alpha-W2LuKO8, neutral O-site vacancy (site 2 of 4), 24-atom host supercell by r2SCAN → cell spin magnetic moment 2 μB
BaSi2 (P6/mmm), neutral Ba self-interstitial, 36-atom host supercell, Ba-rich regime by PBEsol → E_form 2.90 eV
Ti3HfN (Pmn21), neutral Hf self-interstitial, 30-atom host supercell by r2SCAN → electronic density of states near the Fermi level (within about 0.4 eV) 0.716 states/eV per atom
K2NaLiAg4I8 (P222) by PET-OMAD-S+D3(BJ) (machine-learned potential) → volume 31.5 A^3/atom
ScHCl (R-3m), Lu-on-Sc substitution, 1-in-8 replacement by rev-vdW-DF2 → electronic density of states near the Fermi level (within about 0.4 eV) 0.250 states/eV per atom
Si4AsN3O2 (P1) by PBEsol (remark: doubtful: the cell and its end members may not have kept one structure) → energy of mixing ΔE_mix (reference states: Si2N2O and Si2As2O, both in space group Cmc21) 170.6 meV/atom
CaSr4O5 (I4/m), (110) slab, slab thickness = 16.9 Å by rigid-ion Morse (force field) → surface energy γ 0.92 J m⁻²
Ga7Ag2Sr3 (C2/m), neutral Sr-site vacancy (20-fold site), 36-atom host supercell by HSE06 → electronic density of states near the Fermi level (within about 0.4 eV) 0.318 states/eV per atom
Cd2BeMgTe4 (Cm), neutral Te-site vacancy (site 1 of 4), 48-atom host supercell by rMGGAC → calculated width of the largest electronic gap close to E_F 2.243 eV, calculated HOMO-LUMO gap 2.243 eV
Pt2La2Ge3 (P21/m), Si-on-Ge substitution (3-fold site), 1-in-12 replacement by HSE06 → electronic density of states near the Fermi level (within about 0.4 eV) 0.291 states/eV per atom
TaW3S5Se3 (P3m1), neutral W vacancy (site 3 of 3), 36-atom cell by r²SCAN+D3(BJ) → mean radial shift ⟨Δr⟩ of the defect's first neighbours (negative if inward) 0.024 angstrom, maximum host-atom displacement 0.171 angstrom
In2AgNaTe4 (I-42m) by HSE06 → calculated width of the largest electronic gap close to E_F 1.053 eV, calculated HOMO-LUMO gap 1.053 eV
Al4PtIr3 (P4/mmm) by LDA → electronic density of states near the Fermi level (within about 0.2 eV) 0.195 states/eV per atom
Al3InP2As2 (R3m) by r2SCAN → heat of formation -0.59 eV per atom
ZnAuHf4N2 (P-6m2), (11-20) slab, slab thickness = 8.0 Å by BEEF-vdW → work function Φ 3.59 eV
V2CS (R-3m), Se-on-S substitution, 1-in-7 replacement by PET-OMAD-S (machine-learned potential) → substitutional energy 0.82 eV
4H-ZnS by DSH → calculated width of the largest electronic gap close to E_F 4.043 eV, calculated HOMO-LUMO gap 4.043 eV [measured: band gap 3.85 eV (4H)]
Ta2V3Sn (P63/mmc) by r2SCAN → heat of formation -0.08 eV per atom
ZnNi3Si2 (P6/mmm), Al-on-Ni substitution, 1-in-18 replacement by r2SCAN → electronic density of states near the Fermi level (within about 0.4 eV) 0.344 states/eV per atom
Ru4YLa (F-43m), Co-on-Ru substitution, 1-in-16 replacement by PBEsol → substitutional energy -0.07 eV
AlAg2Y (Fm-3m) by r²SCAN+D3(BJ)+SOC (remark: doubtful: the k-mesh, or the interpolation on it, may be too coarse) → electronic density of states near the Fermi level (within about 0.4 eV) 0.432 states/eV per atom
Cu2SrO3 (Cmmm), Ca-on-Cu substitution, 1-in-12 replacement by r2SCAN → electronic density of states near the Fermi level (within about 0.4 eV) 0.301 states/eV per atom
Ba6RhSb2 (P31m), neutral Ba vacancy (11-fold site), 27-atom cell, from the pure elements by MACE-MPA-0 (machine-learned potential) (remark: doubtful: a label or description may not fit the structure that was computed) → E_form 0.82 eV
2H-TaSe2 (P63/mmc), Zr substituting for Ta, 7.14% Zr by r²SCAN+D3(BJ) (remark: doubtful: the cells may differ in a second way, such as a distortion that only some of them made, so their differences needn't come from the stated change) → electronic density of states near the Fermi level (within about 0.4 eV) 0.552 states/eV per atom